{"formula": "step NbI5* + H* → NbI4* + HI* on NbSi2(10-12) with Si termination", "xc": "r²SCAN+rVV10//rev-vdW-DF2", "remark": "this method puts whole depositions too far uphill; the surface itself rearranges", "energy change of the surface reaction, each species adsorbed on its own [eV]": 0.08}
{"formula": "4H-carborundum", "case": "nickel interstitial, 4H polytype, charge +2, spin 1, about C3v symmetry, nucleus: Si with 4 C at 1.87 to 1.91 Å, 3.97 Å from the atom with the most spin, mean of 3 alike", "xc": "r²SCAN on HSE06 geometries", "local spin population from Voronoi analysis [electrons]": 0.026}
{"formula": "Ta- and N-doped o-HfO2 (Pca2₁), Ta on 12.5% of cation sites and N on 6.25% of anion sites", "case": "unstressed, one Hf28Ta4O60N4 SQS, +P to −P along the lowest unconstrained path located, 32 f.u. switched", "xc": "r²SCAN+rVV10", "remark": "not checked against measurements", "activation barrier for ferroelectric switching [meV per formula unit]": 60.6}
{"formula": "(0001)-oriented β-Si3N4 with surface concentrations of 6.0 × 10¹⁴ NH2/cm² and 6.0 × 10¹⁴ NH/cm²", "case": "Cl atom (in Cl2H2NZr; bonded to Zr; accepting an H bond from N; Cl-Zr 2.56 Å) of the adsorbed product of the step N-ZrCl3* + NH3 → N-ZrCl2(NH2)* + HCl (earlier: ZrCl4 binds at N-H and loses Cl as HCl), surface concentration Γ = 0.67 nm⁻²", "xc": "r²SCAN ΔSCF on r²SCAN+rVV10 geometries", "remark": "its lab check passed, but had no case like this; the product may have lower forms", "Cl 2p3/2 BE (vs. E_vac of the adsorbate-free surface, one-point calibration to experiment) [eV]": 201.61}
{"formula": "t-ZrO2 (112) slab in vacuum (P42/nmc, 8 cation layers)", "case": "3 adsorbed HF per face per 37 Å² surface unit cell, indices based on a 3.6 × 3.6 × 5.2 Å unit cell", "xc": "LDA on r²SCAN+rVV10 geometries", "remark": "not checked against measurements; it may have no barrier to the lower form; only metastable", "E_surf (mean of both faces, relative to the crystal and free HF at 0 K) [J m⁻²]": -1.1, "energy with respect to the bulk monoclinic (P21/c) phase and isolated HF at 0 K [meV per cation]": -271.8, "adsorption energy per HF relative to the bare film (negative if favorable) [eV]": -2.254}
{"formula": "amorphous InGaZnO4 of low density (5.24 g/cm³)", "case": "Ga atom (neighbours O at 1.83, 1.88 and 1.91 Å; H at 1.58 Å; nearest metal Zn at 2.70 Å; 1.55 Å from the defect) at an O vacancy holding one H (charge +1; as H on metal; the missing O was bonded to 1 In, 1 Ga and 1 Zn; nearest metals Ga at 1.5 Å, Zn at 2.4 Å, In at 3.3 Å, Zn at 3.4 Å and Zn at 3.4 Å)", "xc": "HSE06 on r²SCAN geometries", "remark": "such values missed their lab check; a learned potential made the glass; the sign means little, as η is near 1", "⁷¹Ga NMR quadrupolar coupling parameter C_Q [MHz]": 21.8, "asymmetry parameter of the nuclear quadrupole interaction": 0.97}
{"formula": "electron-impact ion-pair formation from gas-phase InF2I giving InF2⁺ and I⁻", "xc": "r²SCAN-D4//ωB97X-D3(BJ)", "remark": "not checked against measurements", "thermochemical reaction threshold ΔE(0 K) [eV]": 8.62}
{"formula": "transition state of the gas-phase reaction Hf(CH3)2Cp2 + SiH(OSiH3)3 → Hf(Si(OSiH3)3)(CH3)Cp2 + CH4", "case": "singlet path; second reactant: a molecular model of a hydride; surface modeled: silica", "xc": "ωB97X-D3(BJ)", "r(Hf–C) for the bond being broken [Å]": 2.48, "Mayer bond order (MBO) of the Hf–C bond being broken": 0.69, "r(H–Si) for the bond being broken [Å]": 1.73, "Mayer bond order (MBO) of the H–Si bond being broken": 0.38, "d(Hf–Si) of the forming bond [Å]": 2.84, "BO_Mayer(Hf–Si) of the forming bond": 0.51}
{"formula": "Heusler LuNi2Sn", "sg": "No. 225", "case": "crystal structure from r2SCAN", "xc": "LAK + Boltzmann transport with a constant mean free path", "remark": "the same calculation in r2SCAN missed its lab check", "Hall carrier density at 295 K from the absolute value of the average Hall coefficient [×10²² cm⁻³]": 2.25, "μ_H/λ at 295 K (mean free path λ in nm) [cm²/(V s)]": 2.00}
{"formula": "Zr-Al compound Zr4Al3", "sg": "No. 191", "case": "V_Zr–V_Al complex", "xc": "GGA-PBEsol", "remark": "not checked against measurements", "association energy (positive if bound) for Al vacancy and Zr vacancy [eV]": 0.16}
{"formula": "intermediate of the gas-phase oxidative addition Ru(chd)(CO)2 + HCl → RuH(chd)Cl(CO)2", "case": "singlet, with both the old and the new bonds; chd: 1,3-cyclohexadiene", "xc": "ωB97X-D3(BJ)", "molar entropy at 298 K and 1 bar referenced to the isolated reactants [J/(mol K)]": -133.8, "sum of Hirshfeld atomic charges Σq over the fragment from reactant 1 [e]": -0.02}
{"formula": "monoclinic β-Ga2O3 (C2/m) with 2.78% of the O atoms replaced by I (1.6×10²¹ cm⁻³)", "case": "periodic array of neutral dopants, site beside 3 Ga (1 of them tetrahedral), at the undoped r2SCAN lattice, no spin-orbit coupling", "xc": "HSE06 on r²SCAN geometries", "remark": "not checked against measurements; forms that distort the whole host were lower", "number of free electrons donated by each dopant atom": 1}
{"formula": "clean Cu(111) surface", "case": "Hf atom (bonded to 4 I, and to 4 Cu of the surface) of intact adsorbed HfI4, surface concentration Γ = 1.14 nm⁻²", "xc": "r²SCAN ΔSCF on r²SCAN+rVV10 geometries", "remark": "its lab check passed, but had no case like this; its calibration, in a metal, may not carry over; less sure for a transition metal in a compound", "Hf 4f7/2 XPS peak position on a Fermi-referenced binding-energy scale calibrated with one measured line [eV]": 15.83}
{"formula": "a free-standing (100) film of 8 cation layers cut from anatase (I41/amd) TiO2", "case": "2×1 cell, with 4 HCl taken up on each face per 72 Å² cell", "xc": "PBEsol on r²SCAN+rVV10 geometries", "remark": "not checked against measurements; sensitive to the arrangement of H", "vacuum-level difference ΔE_vac between the two sides (absolute value) [eV]": 0.01}
{"formula": "monoclinic hafnium(IV) oxide", "case": "vacant oxygen site complexed with nitrogen substituting for oxygen, minimum-energy configuration at every charge state", "xc": "r²SCAN", "remark": "not checked against measurements", "lowest principal value of the defect elastic dipole, q = -1, Fermi energy at the valence-band maximum (expansion positive) [eV]": -1.5, "intermediate principal double-force moment of the defect (elastic dipole, positive = expansive), charge -1, Fermi level at the top of the valence band [eV]": -0.4, "highest principal component of the elastic dipole tensor, P_max (charge state -1, Fermi level at the valence band maximum, positive for expansion of the host) [eV]": 4.8}
{"formula": "the 180° domain wall on (11-20) in wurtzite Al0.958La0.042N", "case": "the armchair inversion boundary, one random arrangement of 240 sites", "xc": "PBEsol on r²SCAN+rVV10 geometries", "remark": "not checked against measurements", "areal energy density of the domain wall [mJ/m²]": 263, "average domain wall migration barrier per unit area for a one-step advance of a flat wall [mJ/m²]": 261}
{"formula": "platinum monosilicide", "sg": "No. 62", "case": "(101)-oriented surface, outer planes as cut: Si/Si/Si/Pt at depths of 0.0/0.8/1.5/1.6 Å, axes: 5.7 × 3.6 × 6.0 Å", "measured": "PtSi (Pnma): work function 5.4 eV (approximate mid-value of reported values)", "xc": "r²SCAN+rVV10//rev-vdW-DF2", "remark": "not checked against measurements", "work function [eV]": 4.6}
{"formula": "elementary step cyclo[CH2CH2CH2CHCHCH]* → 1,3-CHD* + H* over Rh(211)", "case": "chd: 1,3-cyclohexadiene", "xc": "rev-vdW-DF2", "remark": "this method missed its lab check", "activation barrier relative to the adsorbed reactant [eV]": 0.30}
{"formula": "non-crystalline In-Zn oxide of metal composition In:Zn = 1:3", "case": "O atom (neighbours Zn at 1.98 Å (which has 4 O), In at 2.12 Å (5 O), In at 2.13 Å (5 O), In at 2.31 Å (6 O)), non-defective cell, melt-quench realization 2, spectrum broadened by 1 eV, photon energies calibrated using the experimental ZnO peak", "xc": "LAK with a full core hole on r²SCAN geometries", "remark": "not checked against measurements; a learned potential made the glass", "O K-edge XAS peak cross-section (1st of 4 peaks) [Mb]": 0.82, "maximum cross-section σ_max of O K-edge absorption peak 2 of 4 [Mb]": 0.79, "O K-edge XAS peak height (absolute cross section, 3rd of 4 peaks) [Mb]": 0.49, "photoabsorption cross-section σ at O K-edge peak 4 of 4 [Mb]": 0.38}
{"formula": "AlHF adsorbate on Al3Ti(110), Al-terminated", "xc": "optB88-vdW//rev-vdW-DF2", "remark": "the same calculation in rev-vdW-DF2 missed its lab check", "formation energy with respect to solid Al and gas-phase HF [eV]": -2.26}
{"formula": "trimolybdenum silicide", "sg": "No. 223", "case": "platinum substituting for silicon", "xc": "r²SCAN", "relaxation volume in a 216-site supercell [Å³]": 4.3, "d_min(defect–Mo) [Å]": 2.77, "Bader charge on the Pt point-defect atom [e]": -1.43}
{"formula": "non-crystalline In-Ga oxide of metal composition In:Ga = 1:2", "case": "Ga atom (bonded to 5 O; 3.71 Å from the defect) at an O vacancy (charge 0; the missing O was bonded to 2 In and 1 Ga; nearest metals Ga at 1.6 Å, In at 1.9 Å, In at 2.4 Å, Ga at 3.0 Å and Ga at 3.4 Å)", "xc": "LAK on r²SCAN geometries", "remark": "such values missed their lab check; a learned potential made the glass", "⁷¹Ga NMR quadrupolar coupling parameter C_Q [MHz]": 26.7}
{"formula": "gaseous GeH(OMe)2⁻", "case": "singlet, anion of: hydridodimethoxogermanium", "xc": "ωB97X-D3(BJ)", "r(Ge-H) (center to ligand) [Å]": 1.628, "shortest center-to-ligand Ge-O distance [Å]": 1.880, "max. central atom-ligand distance d(Ge-O) [Å]": 1.895, "smallest ∠(H–Ge–O) [deg]": 91, "max. bond angle H-Ge-O [deg]": 95, "angle between two Ge–O bonds [deg]": 98}
{"formula": "BuOH adsorbed on bare θ-TaN(0001), ending in Ta", "case": "undissociated, 1.12 molecules/nm²", "xc": "vdW-DF2", "remark": "the same calculation in r2SCAN+rVV10 missed its lab check; the surface is metastable, as it has a lower form; at best metastable, as a reacted form is lower in r2SCAN+rVV10", "adsorption energy, defined as E(adsorbate/surface) − E(surface) − E(free adsorbate) [eV]": -0.97}